DFT results

Calculations on shandite-type Pb2Rh3Se2 with SCAN yield a density of electronic states g(E) within roughly 0.2 eV on either side of the Fermi level of 0.415 states/eV per atom.